{"compound": "HfO2", "space_group": "Pca21", "system": "Al on Hf's site next to Ta on Hf's site, in its lowest form at each charge", "method": "DD-r2SCAN", "remark": "the supercell may bias an open shell's anisotropy; not checked against measurements", "rate of change of the formation energy with equibiaxial tensile strain in (001), charge +1, Fermi level at the top of the valence band [meV/%]": 125, "strain derivative of the defect formation energy under uniaxial tension along [100], charge state +1, Fermi level at the VBM [meV/%]": -8}
{"compound": "sapphire (alumina)", "system": "F atom occupying an O lattice site neighboring a Zr atom occupying an Al lattice site, in its lowest form at each charge", "method": "r2SCAN", "remark": "the supercell may bias an open shell's anisotropy; not checked against measurements", "rate of change of the formation energy with equibiaxial tensile strain in (001), charge -1, Fermi level at the top of the valence band [meV/%]": -555, "lowest slope of formation energy vs. tensile strain among defect orientations, uniaxial stress along [100], charge -1, Fermi level at the valence band maximum [meV/%]": -238, "maximum strain derivative of the defect formation energy over orientations, uniaxial tension along [100], charge state -1, Fermi level at the VBM [meV/%]": -127}